methylated amorphous SiO2 (a model of SiOCH), with 2.8 Si-CH3 and 1.4 OH per nm², reaction C2H3O2* + N2H4 → AcOH + NHNH2* at a full inhibitor layer of acetic acid (bound by AcOH + OH* → C2H3O2* + H2O; 0.7 per nm²), 1.45 nm² cell, gas at 10 Pa / transition-state theory on HSE06-D3(BJ)//r²SCAN+rVV10 (remark: r2SCAN+rVV10 missed its lab check on layers' densities and losses; a higher saddle may lie on the way; one patch of a glass that a learned potential made; the slab may have a lower form) / activation energy of the reaction from the adsorbed state, from the local Arrhenius slope at 250 °C: 0.71 eV / log10 of the rate constant from the adsorbed state in s⁻¹ at 250 °C: 5.8 / log10 kr (reverse reaction, kr in s⁻¹) at 250 °C: 9.1 / log10 of the reaction probability at 250 °C: -7.7
TiN(111), with a full layer of O in the places of the next N, and H on one O in three, carrying the product of O-H* + Ru(tmm)(CO)3 → O-Ru(CO)3(tmm·H)*, reaction Ru(CO)3(tmm·H)* + H2 → RuH(CO)3(tmm·H)* + H* (with that H on an atom that held the fragment), 0.93 nm² cell, gas at 10 Pa / transition-state theory on rev-vdW-DF2//r²SCAN+rVV10 (remark: not checked against measurements; a by-product's leaving isn't counted; a product has no bond to the surface, and might desorb; from a constrained structure, not a true saddle; other bonds change too; the precursor's own reaction is doubtful; the product can fall back, so it assumes a further step that takes 1 s; the reference surface relaxed to a lower form; with estimated vibrations) / log10 of the net turnover frequency in s⁻¹ at 150 °C, neglecting competing reactions: -6.9 / log10 of the net turnover frequency in s⁻¹ at 250 °C, neglecting competing reactions: -7.6 / log10 of the net turnover frequency in s⁻¹ at 350 °C, neglecting competing reactions: -8.0 / log10 of the net turnover frequency in s⁻¹ at 450 °C, neglecting competing reactions: -8.4
hydroxylated monoclinic ZrO2(-111), with 4.5 bridging OH per nm², reaction O-[C3H9Si]* + MoO2Cl2 → O-MoO2Cl* + [C3H9Si]Cl at a full inhibitor layer of (dimethylamino)trimethylsilane (bound by SiMe3(NMe2) + H* → SiC3H9* + C2H7N; 3.0 per nm²), 1.33 nm² cell, gas at 10 Pa / transition-state theory on optB88-vdW//r²SCAN+rVV10 (remark: not checked against measurements; from a constrained structure, not a true saddle; the top may be a constrained point on the way into the layer; with estimated vibrations) / log10 of the rate constant from the adsorbed state in s⁻¹ at 400 °C: 3.0 / log10 of the reaction probability at 400 °C: -11.7
bare W(110) slab, reaction Hf(MeCp)2Me(OMe) → Hf(MeCp)2(OMe)* + Me* (Hf(MeCp)2Me(OMe) = methoxo(methyl)bis(methylcyclopentadienyl)hafnium) at a full inhibitor layer of aniline (bound by aniline → C6H6N* + ½ H2; 2.7 per nm²), less one molecule per cell,, A = 1.48 nm², P = 10 Pa / transition-state theory on r²SCAN+rVV10 (remark: not checked against measurements; a lower path may exist; a product has no bond to the surface, and might desorb; an unconfirmed saddle; with estimated vibrations) / log10 kr (reverse reaction, kr in s⁻¹) at 250 °C: 5.6
bare Cu(111), TiI4 adsorbed on a full inhibitor layer of butanethiol (bound by BuSH → C4H9S* + ½ H2; 6.1 per nm²), less one molecule per cell,, 1.48 nm² cell, gas at 10 Pa / transition-state theory on r²SCAN+rVV10 (remark: not checked against measurements; with estimated vibrations) / log₁₀ of the equilibrium fractional surface coverage of the undissociated molecule at 400 °C, reactions excluded: -7.5
β-Si3N4(0001) with 6.0 Cl and 6.0 NH per nm², reaction Cl* + MoF6 → F* + MoF5Cl, 1.50 nm² cell, gas at 10 Pa / transition-state theory on rev-vdW-DF2//r²SCAN+rVV10 (remark: this method missed its lab check on sticking probabilities; with estimated vibrations) / log10 of the rate constant from the adsorbed state in s⁻¹ at 250 °C: -5.9
hydroxylated m-HfO2(-111) (2.3 terminal OH/nm², 2.3 bridging OH/nm²), reaction [C4H9S]* + MoO2Cl2 → Cl* + [C4H9S]MoO2Cl* at a full inhibitor layer of butanethiol (bound by BuSH + OH* → C4H9S* + H2O; 3.8 per nm²), less one molecule per cell,, 1.31 nm² periodic slab model / HSE06-D3(BJ)//r²SCAN+rVV10 (remark: not checked against measurements; in the adsorbed product the ligand only bridges to the surface) / E(adsorbed products) − E(separated reactants): -1.97 eV
(2×2) oxygen-covered Ru(0001) surface (¼ ML in threefold hcp sites), MoCl5 adsorbed on a full inhibitor layer of (dimethylamino)trimethylsilane (bound by SiMe3(NMe2) → SiC3H9* + C2H6N*; 1.1 per nm²), 1.76 nm² periodic slab model / r²SCAN+rVV10 (remark: not checked against measurements; the inhibitors move aside, over an unknown barrier) / energy of molecular adsorption, with negative values meaning bound: -4.31 eV